{"compound": "gas-phase reaction Ta(NtBu)(NMe2)3 + H2O → Ta(NtBu)(NMe2)2(OH) + HNMe2", "method": "transition-state theory on CCSD(T)//PBE0-D3(BJ)", "remark": "not checked against measurements; the reactants first form a complex; the barrier from the reactants' complex may be much higher", "lg(k′/s⁻¹) at 200 °C and 100 Pa coreactant partial pressure, pseudo-first-order": 3.0, "lg(k′/s⁻¹) at 300 °C and 100 Pa coreactant partial pressure, pseudo-first-order": 2.8, "lg(k′/s⁻¹) at 400 °C and 100 Pa coreactant partial pressure, pseudo-first-order": 2.8}
{"compound": "gas-phase reaction HfCp2Cl2 + HF → HfCp2FCl + HCl", "method": "transition-state theory on ωB97M-V//PBE0-D3(BJ)", "remark": "not checked against measurements; the barrier from the reactants' complex may be much higher", "lg(k′/s⁻¹) at 200 °C and 100 Pa coreactant partial pressure, pseudo-first-order": -0.1, "lg(k′/s⁻¹) at 300 °C and 100 Pa coreactant partial pressure, pseudo-first-order": 0.3, "lg(k′/s⁻¹) at 400 °C and 100 Pa coreactant partial pressure, pseudo-first-order": 0.6}